Calculated properties

With DFT (r2SCAN), we obtain for GaMnN₃Si (space group Cc) a V/N of 11.0 Å3/atom. With DFT (PBE), we obtain for Cs2Zn3Te4 (space group Ibam) a total magnetic moment per atom of 0.00 μ_B/atom. With DFT (PBE), we obtain for WOsIr3Cu5 (space group P4/mmm) (no spin) a calculated density of 15.70 g/cm^3, a cohesive energy of the solid of 5.71 eV/atom and a Fermi-level density of states of 0.51 per eV per atom. Calculations on Bi₂O₉Pm₄ (space group C2/m) with DFT (r2SCAN) yield a calculated density of 8.13 g/cm^3.